With r2SCAN, we obtain for Zr6C2NS3 (space group C2/m) a shear modulus of 93.0 GPa, a Young's modulus of 235 GPa, a Poisson ratio of 0.26, a density of 6.10 g/cm³, a hydrostatic bulk modulus of 165 GPa and a universal anisotropy index of 0.43.
Calculations on Pd8Au2Ge (space group C2/m) with r2SCAN yield a shear modulus of 36.0 GPa, a Young's modulus of 101 GPa, a Poisson ratio of 0.40, a density of 12.9 g/cm³, a hydrostatic bulk modulus of 164 GPa and a universal anisotropy index of 5.3.